First-principles data

formula & space group & system & theory & remark & result \\
\hline
layered perovskite La2Ti2O7 & P2_1, No. 4 & La self-interstitial (La_{i}) & r2SCAN with HSE06 band edges & further charges may be stable & no-phonon line energy for hole trapping by the defect in charge state +2 3.80 eV; d_FC (hole capture, initial charge state +2) 0.84 eV; average phonon energy for hole capture in charge state +2 73 meV; S (Huang–Rhys, lower bound) for h⁺ capture at q = +2 11.6; classical nonradiative hole-trapping barrier (defect charge +2 before capture) 2.60 eV; luminescence band maximum for radiative capture of a hole by the defect with charge +2 2.96 eV \\
MgInAlTe4 & I-4, No. 82 & Mg monovacancy (VMg) & r2SCAN+rVV10 with HSE06 band edges & further charges may be stable & zero-phonon line energy E_ZPL for capture of an electron by the defect with charge -1 1.09 eV; relaxation energy for electron capture in charge state -1 0.31 eV; average phonon energy ⟨ħω⟩ for electron trapping at a defect of charge -1 19 meV; lower limit of the Huang-Rhys parameter for electron capture at q = -1 16.4; classical nonradiative multiphonon (NMP) barrier for electron capture in charge state -1 0.49 eV; PL band maximum ħω_max for radiative capture of a CBM electron in charge state -1 0.78 eV \\
Dy2O3 & Ia-3 & Cl on O's site & HSE06 & further charges may be stable & no-phonon line energy for hole trapping by the defect in charge state 0 4.79 eV; d_FC (hole capture, initial charge state 0) 1.15 eV; average phonon energy for hole capture in charge state 0 48 meV; S (Huang–Rhys, lower bound) for h⁺ capture at q = 0 23.7; classical nonradiative hole-trapping barrier (defect charge 0 before capture) 2.89 eV; luminescence band maximum for radiative capture of a hole by the defect with charge 0 3.65 eV \\
wurtzite AlN & P63mc & Mg on Al's site & HSE06 & further charges may be stable & zero-phonon line energy E_ZPL for capture of an electron by the defect with charge 0 4.92 eV; relaxation energy for electron capture in charge state 0 0.71 eV; average phonon energy ⟨ħω⟩ for electron trapping at a defect of charge 0 76 meV; lower limit of the Huang-Rhys parameter for electron capture at q = 0 9.2; classical nonradiative multiphonon (NMP) barrier for electron capture in charge state 0 6.29 eV; PL band maximum ħω_max for radiative capture of a CBM electron in charge state 0 4.21 eV \\
orthorhombic perovskite SrHfO3 & Pnma, No. 62 & O monovacancy (VO), multiplicity 4, Wyckoff letter c, fractional position 0.48, 0.25, 0.57 & HSE06 & further charges may be stable & no-phonon line energy for hole trapping by the defect in charge state +1 3.58 eV; d_FC (hole capture, initial charge state +1) 1.04 eV; average phonon energy for hole capture in charge state +1 54 meV; S (Huang–Rhys, lower bound) for h⁺ capture at q = +1 19.3; classical nonradiative hole-trapping barrier (defect charge +1 before capture) 1.56 eV; luminescence band maximum for radiative capture of a hole by the defect with charge +1 2.54 eV \\
KPt2S3 & R-3m & As on S's site & r2SCAN with HSE06 band edges & - & no-phonon line energy for hole trapping by the defect in charge state -1 1.08 eV; d_FC (hole capture, initial charge state -1) 0.26 eV; average phonon energy for hole capture in charge state -1 19 meV; S (Huang–Rhys, lower bound) for h⁺ capture at q = -1 13.6; classical nonradiative hole-trapping barrier (defect charge -1 before capture) 0.64 eV; luminescence band maximum for radiative capture of a hole by the defect with charge -1 0.82 eV \\
Ga3AlO6 & P-1, No. 2 & Al monovacancy (VAl) & r2SCAN with HSE06 band edges & - & zero-phonon line energy E_ZPL for capture of an electron by the defect with charge -2 1.97 eV; relaxation energy for electron capture in charge state -2 1.13 eV; average phonon energy ⟨ħω⟩ for electron trapping at a defect of charge -2 59 meV; lower limit of the Huang-Rhys parameter for electron capture at q = -2 19.1; classical nonradiative multiphonon (NMP) barrier for electron capture in charge state -2 0.16 eV; PL band maximum ħω_max for radiative capture of a CBM electron in charge state -2 0.84 eV \\
BaPt2S3 & P4_12_12, No. 92 & interstitial H atom (H_{i}) & r2SCAN with HSE06 band edges & - & no-phonon line energy for hole trapping by the defect in charge state 0 1.25 eV; d_FC (hole capture, initial charge state 0) 0.81 eV \\
huntite (CaMg3(CO3)4) & - & Ca monovacancy (VCa) & r2SCAN with HSE06 band edges & further charges may be stable & zero-phonon line energy E_ZPL for capture of an electron by the defect with charge -1 4.54 eV; relaxation energy for electron capture in charge state -1 1.27 eV; average phonon energy ⟨ħω⟩ for electron trapping at a defect of charge -1 104 meV; lower limit of the Huang-Rhys parameter for electron capture at q = -1 12.3; classical nonradiative multiphonon (NMP) barrier for electron capture in charge state -1 2.10 eV; PL band maximum ħω_max for radiative capture of a CBM electron in charge state -1 3.27 eV \\
kesterite Ag2ZnGeSe4 & - & F substitutional on Se (FSe) & r2SCAN with HSE06 band edges & - & no-phonon line energy for hole trapping by the defect in charge state -1 0.74 eV; d_FC (hole capture, initial charge state -1) 0.20 eV; average phonon energy for hole capture in charge state -1 18 meV; S (Huang–Rhys, lower bound) for h⁺ capture at q = -1 11.3; classical nonradiative hole-trapping barrier (defect charge -1 before capture) 0.36 eV; luminescence band maximum for radiative capture of a hole by the defect with charge -1 0.54 eV \\
BaCa5Te6 & C2/m & interstitial Te & r2SCAN+rVV10 with HSE06 band edges & - & zero-phonon line energy E_ZPL for capture of an electron by the defect with charge +1 2.07 eV; relaxation energy for electron capture in charge state +1 0.28 eV; average phonon energy ⟨ħω⟩ for electron trapping at a defect of charge +1 19 meV; lower limit of the Huang-Rhys parameter for electron capture at q = +1 14.5; classical nonradiative multiphonon (NMP) barrier for electron capture in charge state +1 2.85 eV; PL band maximum ħω_max for radiative capture of a CBM electron in charge state +1 1.79 eV \\
orthorhombic YF3 & - & Ca substitutional on Y (CaY) & r2SCAN with HSE06 band edges & further charges may be stable & zero-phonon line energy E_ZPL for capture of an electron by the defect with charge 0 8.07 eV; relaxation energy for electron capture in charge state 0 2.67 eV; average phonon energy ⟨ħω⟩ for electron trapping at a defect of charge 0 54 meV; lower limit of the Huang-Rhys parameter for electron capture at q = 0 49.1; classical nonradiative multiphonon (NMP) barrier for electron capture in charge state 0 2.73 eV; PL band maximum ħω_max for radiative capture of a CBM electron in charge state 0 5.40 eV \\